Task: estimate the PBE+D3(BJ) result for an isolated sheet of NbSe2 (P63/mmc) (5 layers).
Answer: DOS within ~0.2 eV of E_F 0.871 states/eV per atom

Q: What does PBE give for a PdFe(11-20) slab (R-3m) (6.8 Å film)?
A: The DOS within ~0.2 eV of E_F is 1.001 states/eV per atom, the spin polarization near the Fermi level is -59.99 % and the max. atomic spin moment m_s is 3.071 μB.

Task: estimate the RPBE+D3 result for a GaSb(100) slab (I-4m2) (16.6 Å film).
Answer: DOS within ~0.2 eV of E_F 0.423 states/eV per atom

Task: estimate the PBE+D3(BJ) result for ordered Hf0.5Zr0.5SeTe (P2/m).
Answer: DOS within ~0.2 eV of E_F 0.220 states/eV per atom